Simulation summary

ωB97M-V//ωB97X-D3(BJ) predicts that the gas-phase dissociative electron attachment e⁻ + Co(CO)2(NO)(CNMe) → Co(CO)2(CNMe)⁻ + NO (CNMe: methyl isocyanide) (remark: not checked against measurements; the double hybrid and the other functionals disagree; spin-contaminated) has a reaction threshold energy from thermochemistry at 0 K of 0.79 eV.
PBE0-D3(BJ)//ωB97X-D3(BJ) predicts that the gas-phase ion-pair formation e⁻ + AlHMe → AlMe⁺ + H⁻ + e⁻ (remark: not checked against measurements) has a reaction threshold energy from thermochemistry at 0 K of 9.07 eV.
r²SCAN-D4//ωB97X-D3(BJ) predicts that the gas-phase dissociative electron attachment e⁻ + IO → O + I⁻ (remark: not checked against measurements) has a reaction threshold energy from thermochemistry at 0 K of -0.52 eV.
B2GP-PLYP-D3(BJ)//ωB97X-D3(BJ) predicts that electron-induced dipolar dissociation (DD) of an isolated Al(OAc) molecule into Al⁺ and [OAc]⁻ (remark: not checked against measurements) has a reaction threshold energy from thermochemistry at 0 K of 8.03 eV.
r²SCAN-D4//ωB97X-D3(BJ) predicts that the gas-phase ion-pair formation e⁻ + SnCl → Sn⁺ + Cl⁻ + e⁻ (remark: not checked against measurements) has a reaction threshold energy from thermochemistry at 0 K of 7.64 eV.
PBE0-D3(BJ)//ωB97X-D3(BJ) gives the reaction TaOCl3(g) + e⁻ → TaOCl2⁺(g) + Cl⁻(g) + e⁻ (remark: not checked against measurements) a reaction threshold energy from thermochemistry at 0 K of 9.98 eV.
B2GP-PLYP-D3(BJ)//ωB97X-D3(BJ) gives the gas-phase dissociative electron attachment e⁻ + MoO2Cl(OiPr) → MoOCl(OiPr) + O⁻ (remark: not checked against measurements) a reaction threshold energy from thermochemistry at 0 K of 5.28 eV.
r²SCAN-D4//ωB97X-D3(BJ) gives the gas-phase dissociative electron attachment e⁻ + NiF(dmamp) → Ni(dmamp)⁻ + F (dmamp: 1-dimethylamino-2-methyl-2-propoxo) (remark: not checked against measurements; a ground state's spin is unsure) a reaction threshold energy from thermochemistry at 0 K of 5.03 eV.